Calculated properties

When HgInBr (F-43m) (on the lattice of HgInI) is calculated with hybrid DFT (HSE06), the mean nearest-neighbour distance is 3.450 angstrom and the average distance from the Br site to its 4 nearest neighbors is 3.450 angstrom.
When orthorhombic HZO (Cmmm, no. 65) (+1.5% biaxial strain parallel to (100)) is calculated with DFT (r2SCAN), the total energy per atom referenced to zero strain is 9.448 meV per atom and the avg. in-plane stress (+ = tension) is 8.049 GPa.
We ran DD-RSH-CAM on K2CdSiS4 (I-42m) and found that its computed direct gap E_g,dir is 5.070 eV.
When tetragonal HfTiAu2 (P4mm, no. 99) ((001) biaxial strain, ε_∥ = -2.25%, ε_⊥ = 0) is calculated with PET-MAD-S 1.6 (machine-learned potential) (remark: without LO-TO splitting), the ω_max(Γ) is 259 1/cm.
When Zn3SSe2 (P3m1) is calculated with DFT (r2SCAN), the computed direct gap E_g,dir is 1.972 eV.
When monoclinic PbMgS2 (C2/m, no. 12) is calculated with rVV10 (remark: doubtful: it relaxed to a cell whose proportions differ from the given one's by over 8%), the bulk modulus B_0 is 63 GPa.
We ran HISS on trigonal CdHgSSe (P3m1, no. 156) and found that its computed energy band gap is 0.87 eV.
When orthorhombic Sc4As3S (Cmmm, no. 65) is calculated with HISS, the computed energy band gap is 0.00 eV.